Compound & Symmetry & System & Theory & Remark & Result & experiment \\
\hline
monoclinic barium diazenide & C2/c & - & LDA & doubtful: it includes the strain energy of another functional's geometry & formation energy -0.84 eV/atom & formation enthalpy -0.594 eV/atom \\
hexagonal YIr & P6$_3$/mmc & - & r2SCAN & doubtful: two programs disagree under PBEsol & lattice constant c 5.310 Å; mean distance from the Ir site to its 2 nearest neighbours 2.655 Å & - \\
monoclinic CrW$_2$CN$_2$ & C2 & under an applied pressure of 5 GPa & HSE06 & - & net magnetic moment 0.33 μB/atom & - \\
hexagonal PrAuSn & P6$_3$mc & fixed PrAuGe cell & HSE06 & - & net magnetic moment 0.68 μB/atom & - \\
tetragonal AgCuZnSiSe$_4$ & I-4 & - & AM05 & - & volume 22.3 Å³/atom & - \\
MnPdPt2O6 & Cmmm & - & PBEsol+SOC & not the ground state & density of states within about 0.4 eV of the Fermi level 0.200 states/eV per atom; largest spin moment on one atom 4.366 μB; largest orbital moment on one atom, in size 0.017 μB & - \\
Mn2CoGa & F-43m & - & PBEsol & doubtful & density of states within about 0.2 eV of the Fermi level 0.296 states/eV per atom; mean Fermi velocity 1.749 10⁵ m/s; spin polarisation near the Fermi level 78.88 %; largest spin moment on one atom 2.585 μB & - \\
monoclinic ordered Mg$_{0.5}$Zn$_{0.5}$Se$_{0.75}$S$_{0.25}$ & C2 & - & r2SCAN & - & mean distance from Se to its 4 nearest neighbours 2.511 Å; mean distance from S to its 4 nearest neighbours 2.409 Å & - \\
monoclinic ordered In$_{0.5}$Al$_{0.25}$Ga$_{0.25}$Se & C2 & - & r2SCAN+rVV10 & - & mean electron effective mass 0.29 m_e & - \\
triclinic Li$_2$HgBr$_2$I$_2$ & P1 & - & PBEsol & - & bulk modulus 12 GPa & - \\
orthorhombic LaGaOSe$_2$ & Pbcm & - & r2SCAN & - & density 6.221 g/cm³; mean distance to the nearest neighbour 2.218 Å; lattice constant a 6.041 Å; lattice constant b 11.90 Å; lattice constant c 5.684 Å; mean distance from Se to its nearest neighbour 2.363 Å & - \\
cubic MgY$_3$O & Pm-3m & - & LDA & - & volume 21.1 Å³/atom & - \\